DFT results

When cubic ScLaZnIn [F4̄3m] is calculated with MS-PBEl, the energy of formation is -0.4 eV per atom. We ran r²SCAN on monoclinic Mg₂Zn₂S₂SeTe [Pm] and found that its volume is 24 Å³ per atom.